Computed values

AgCuS (silver copper sulfide) in Cmcm, orthorhombic
functional: DFT-r2SCAN
E(VB) − E(VB−1): 0.19 eV

intermetallic MnPt$_3$Zn$_2$ in P4/mmm, tetragonal
functional: DFT-r2SCAN
C$_{11}$: 313 GPa
C$_{12}$: 97.0 GPa
C$_{13}$: 166 GPa
C$_{33}$: 235 GPa
C$_{44}$: 93.3 GPa
C$_{66}$: 65.9 GPa

Y2Fe3Al9 in C2/c
functional: DFT-r2SCAN
theoretical band-gap energy: 0.00 eV

intermetallic TaFe$_2$Pt in I-4m2, tetragonal
functional: DFT-r2SCAN
interband part of Im ε(ω) at a photon energy of 0.5 eV: 25
interband part of Im ε(ω) at a photon energy of 0.75 eV: 28
interband part of Im ε(ω) at a photon energy of 1 eV: 27
interband part of Im ε(ω) at a photon energy of 1.25 eV: 23
interband part of Im ε(ω) at a photon energy of 1.5 eV: 26
interband part of Im ε(ω) at a photon energy of 2 eV: 25

silver gold germanide (AgAu$_5$Ge) in P4/mmm, tetragonal
functional: DFT-r2SCAN
Fermi-level DOS projected onto Ag 4d orbitals (per eV per Ag atom): 0.039
Fermi-level DOS projected onto Au 5d orbitals (per eV per Au atom): 0.091
Fermi-level DOS projected onto Ge 4s orbitals (per eV per Ge atom): 0.11
Fermi-level DOS projected onto Ge 4p orbitals (per eV per Ge atom): 0.39

intermetallic Co$_8$Rh in I4/mmm, tetragonal
functional: DFT-r2SCAN
C$_{11}$: 378 GPa
C$_{12}$: 77.5 GPa
C$_{13}$: 175 GPa
C$_{33}$: 280 GPa
C$_{44}$: 155 GPa
C$_{66}$: 60.6 GPa

sodium dysprosium holmium sulfide (Na$_3$Dy$_2$HoS$_6$) in C2/m, monoclinic
functional: DFT-r2SCAN
electron band mass: 0.54 m₀

Zn$_3$SeS$_2$ in Cc, monoclinic
functional: DFT-r2SCAN
shear modulus G: 33.8 GPa
E: 87.8 GPa
ν: 0.30
crystal density: 4.56 g/cm^3
bulk modulus: 73.6 GPa
universal anisotropy factor A$_U$: 0.85

gallium chromium telluride (GaCr$_4$Te$_8$) in F-43m, cubic
functional: r²SCAN+rVV10
remark: metallic, and in good metals electrons carry most of the heat
B/G: 2.68
longitudinal sound velocity v$_L$: 3.24 km s⁻¹
transverse elastic wave velocity v$_t$: 1.62 km s⁻¹
mean sound speed: 1.81 km s⁻¹
Debye temperature: 180 K
minimal lattice thermal conductivity (k$_{min}$): 0.40 W/m-K

rubidium lead yttrium chloride (RbPbYCl$_6$) in P-31c, trigonal
functional: r²SCAN+rVV10
E(VB) − E(VB−1): 0.00 eV

barium ytterbium copper oxide (Ba$_2$YbCu$_4$O$_8$) in Cmmm, orthorhombic
functional: DFT-r2SCAN
plasma energy: 2.39 eV
Fermi-surface rms average of v$_F$: 4.21 ×10⁵ m/s
resistivity–mean free path product (ρλ): 38.9 ×10⁻¹⁶ Ω m²
minimum unscreened plasma frequency: 0.35 eV
largest principal value of ω$_p$: 3.99 eV
product of resistivity and electron mean free path along the most favourable axis: 14.7 ×10⁻¹⁶ Ω m²

Ti$_2$TeSe$_6$ in C2/m, monoclinic
functional: r²SCAN+rVV10
shortest Ti–Se bond length: 2.52 Å
shortest Te–Se bond length: 2.75 Å

CaGe$_3$Cl$_8$ in Cm, monoclinic
functional: r²SCAN+rVV10
E(VB) − E(VB−1): 0.27 eV

scandium nickel antimonide (Sc$_6$Ni$_2$Sb) in Immm, orthorhombic
functional: DFT-r2SCAN
magnetic moment: 0.08 μ_B/atom

intermetallic La$_3$Ag$_2$Ga in P-3m1, trigonal
functional: DFT-r2SCAN
avg. Bader charge (La): 1.28 e
avg. Bader charge (Ag): -1.20 e
avg. Bader charge (Ga): -1.44 e

intermetallic Zr$_2$Pt in I4/mcm, tetragonal
functional: DFT-r2SCAN
mean Bader basin volume V$_{Bader}$ of Zr: 18.2 Å3
mean Bader basin volume V$_{Bader}$ of Pt: 24.6 Å3